Calculated properties

When Cu2In5GaP4S4 (I-42m) is calculated with SOGGA11, the mixing enthalpy with respect to P-4m2 CuIn3P2S2 and P-4m2 CuGa3P2S2 is -2.274 meV/atom.